{"compound": "gas-phase oxidative insertion of Rh(Me-amd)(CO)₂ into PH₃ to form RhH(Me-amd)(PH₂)(CO)₂", "system": "Me-amd: N,N'-dimethylacetamidinate", "method": "ωB97X-D3(BJ)", "entropy change from separated reactants to the transition state on the singlet potential energy surface at 298 K and 1 bar [J/(mol K)]": -146.4, "zero-point energy correction to the activation enthalpy from separated reactants (singlet pathway) [kJ mol⁻¹]": 0.9}
{"compound": "amorphous Al2O3 on amorphous InGaZn4O7", "system": "O vacancy with 2 N in place of 2 O beside it (charge +3; spin moment 1 μB; 0.8 Å into the amorphous Al2O3 from the interface; nearest its centre are N at 0.2 Å, N at 1.3 Å and Al at 1.9 Å) in a stack", "method": "PBEsol on HSE06 geometries", "remark": "atoms' shifts narrowly missed their lab check; one small model of the interface; includes a wider rearrangement of the stack; atoms move off their sites", "initial-state O 1s core-electron binding energy shift (ΔCEBE) induced by the defect on one atom lying 2.9 Å from its centre, the lower in value of 2 classes at that radius [eV]": 0.55, "defect-induced O 1s core-level binding energy shift (initial-state approximation, single atom at 2.9 Å from the defect centre, higher-valued of 2 groups there) [eV]": 1.17, "initial-state O 1s core-electron binding energy shift (ΔCEBE) induced by the defect on one atom lying 3.0 Å from its centre, the lower in value of 2 classes at that radius [eV]": 0.54, "defect-induced O 1s core-level binding energy shift (initial-state approximation, single atom at 3.0 Å from the defect centre, higher-valued of 2 groups there) [eV]": 1.52, "defect-induced O 1s core-level binding-energy shift without final-state effects, for an individual atom 3.1 Å from the defect centre [eV]": 1.19, "defect-induced Zn 2p core-level binding-energy shift without final-state effects, for an individual atom 3.2 Å from the defect centre [eV]": 1.17}